DFT results

* TaMoS4 [#51], sheet, thickness 1 layer: rVV10 work function 6.08 eV
* (010)-oriented Nb11Mo surface [#65], 13.8 Å slab: DFT-PBEsol work function 4.61 eV
* NbMo3S8, neutral Mo monovacancy (site 3 of 3) in a sheet, 36-atom simulation cell: rMS-RPBEl work function 5.78 eV
* CaRhP [P213], (001) surface, 9.2 Å film: DFT-HSE06 work function 3.87 eV
* (10-10)-oriented Ti2TaCu6 surface [#191], 12.6 Å slab: r2SCAN+SOC work function 4.70 eV
* HfZrTaSe6 [#146], sheet, thickness 1 layer: BEEF-vdW work function 5.20 eV
* (11-20)-oriented Mg2Ag3In surface [#164], 4.7 Å slab: DFT-r2SCAN work function 4.02 eV
* (001)-oriented Mg2LaY2 surface [#63], 5.5 Å slab: r2SCAN+SOC work function 3.37 eV